DFT results

We ran PBEsol on InAl5As4P2 (P3m1) and found that its calculated smallest direct gap is 1.596 eV. When ordered Tl2Cd0.5Hg0.5S2 (P2/m) is calculated with PBEsol, the calculated smallest direct gap is 0.731 eV. When the strontium zirconium nitride SrZrN2 (I-42d) (at 6 GPa) is calculated with HSE06, the calculated smallest direct gap is 3.753 eV and the hole mass (harmonic mean over directions) is 0.943 m_e. We ran HSEsol on C22H24S2 (P-1) (at 2 GPa) and found that its calculated smallest direct gap is 3.322 eV. When ordered Cd0.4Zn0.6S0.6Te0.4 (R3m) is calculated with B3LYP, the calculated smallest direct gap is 1.538 eV. We ran B1WC on Ga6Te2Se3S (P3m1) and found that its calculated smallest direct gap is 1.225 eV. We ran rev-vdW-DF2 on TiZr2S5Se (Cm) (-0.75% biaxial strain in the (001) plane) and found that its calculated smallest direct gap is 0.479 eV. We ran r2SCAN on HgMg2Zn2STe4 (P1) and found that its calculated smallest direct gap is 1.503 eV.